VHf2TaC4 [R-3m, no. 166], (11-20) face, 4.7 Å film by DFT-r2SCAN => density of states within about 0.2 eV of the Fermi level 0.453 states/eV per atom
HfMn2P2 [I4/mmm, no. 139] by DFT (LDA) => density of states within about 0.2 eV of the Fermi level 0.700 states/eV per atom